First-principles data

We ran r2SCAN + spin-orbit coupling on V2FeB2 (Immm) and found that its orbital moments (spins along a, Fe) is 0.039 μB and its orbital moments (spins along b, Fe) is 0.037 μB.

When NbCo$_{2}$Ni (R$\bar{3}$m) is calculated with r2SCAN + spin-orbit coupling, the orbital moments (spins along c, Co) is 0.028 μB and the orbital moments (spins along a, Co) is 0.029 μB.

We ran r2SCAN + spin-orbit coupling on NbMn$_{2}$Pd$_{9}$ (P4/mmm) and found that its orbital moments (spins along c, Mn) is 0.016 μB and its orbital moments (spins along a, Mn) is 0.015 μB.

We ran r2SCAN + spin-orbit coupling on V$_{2}$SnC (R$\bar{3}$m) and found that its orbital moments (spins along c, Sn) is -0.002 μB and its orbital moments (spins along [110], Sn) is -0.003 μB.

When RhPd$_{12}$Au$_{3}$ (P4/mmm) is calculated with r2SCAN + spin-orbit coupling, the orbital moments (spins along c, Rh) is 0.142 μB and the orbital moments (spins along a, Rh) is 0.139 μB.

When MnFe$_{4}$B$_{2}$P (I4/mcm) is calculated with r2SCAN + spin-orbit coupling, the orbital moments (spins along a, B) is -0.002 μB and the orbital moments (spins along a, P) is -0.001 μB.

We ran r2SCAN + spin-orbit coupling on ZrFe$_{4}$B$_{2}$ (P4$_{2}$/mnm) and found that its orbital moments (spins along c, Zr) is -0.015 μB, its orbital moments (spins along c, Fe) is 0.052 μB, its orbital moments (spins along c, B) is -0.003 μB, its orbital moments (spins along a, Zr) is -0.015 μB, its orbital moments (spins along a, Fe) is 0.050 μB and its orbital moments (spins along a, B) is -0.003 μB.

When Co4RhPt3 (C2/m) is calculated with r2SCAN + spin-orbit coupling, the orbital moments (spins along [0.56 0 1], Rh) is 0.036 μB and the orbital moments (spins along [−0.06 0 1], Rh) is 0.052 μB.

When Ca$_{2}$Co$_{2}$Ge$_{2}$N (C2/m) is calculated with r2SCAN + spin-orbit coupling, the orbital moments (spins along [0.44 0.75 1], Co) is 0.066 μB and the orbital moments (spins along [0.81 1 −0.53], Co) is 0.055 μB.

We ran r2SCAN + spin-orbit coupling on RhPd$_{14}$Cu (Amm2) and found that its orbital moments (spins along b, Rh) is 0.111 μB, its orbital moments (spins along a, Rh) is 0.131 μB and its orbital moments (spins along a, Cu) is 0.005 μB.

When Cr2Mn3Ga (P4/mmm) is calculated with r2SCAN + spin-orbit coupling, the orbital moments (spins along c, Cr) is -0.017 μB, the orbital moments (spins along c, Ga) is -0.004 μB, the orbital moments (spins along a, Cr) is -0.016 μB and the orbital moments (spins along a, Ga) is -0.001 μB.

We ran r2SCAN + spin-orbit coupling on MgTi$_{2}$CoIr$_{2}$Ga$_{2}$ (P$\bar{4}$m2) and found that its orbital moments (spins along c, Co) is 0.039 μB and its orbital moments (spins along a, Co) is 0.038 μB.

When Sc6MnIn2 (P-62m) is calculated with r2SCAN + spin-orbit coupling, the orbital moments (spins along c, Mn) is 0.011 μB and the orbital moments (spins along a, Mn) is 0.013 μB.

When Cs$_{2}$BeCrSe$_{4}$ (Fddd) is calculated with r2SCAN + spin-orbit coupling, the orbital moments (spins along b, Se) is 0.003 μB and the orbital moments (spins along c, Se) is 0.002 μB.

When NiMnSe$_{4}$ (P2/m) is calculated with r2SCAN + spin-orbit coupling, the orbital moments (spins along [1 0 0.07], Ni) is 0.015 μB, the orbital moments (spins along [1 0 0.07], Mn) is 0.028 μB, the orbital moments (spins along b, Ni) is 0.008 μB and the orbital moments (spins along b, Mn) is 0.022 μB.

When CrBr$_{2}$F$_{2}$ (Cmmm) is calculated with r2SCAN + spin-orbit coupling, the orbital moments (spins along [0.01 1 0], Cr) is -0.030 μB and the orbital moments (spins along [0.01 1 0], Br) is 0.020 μB.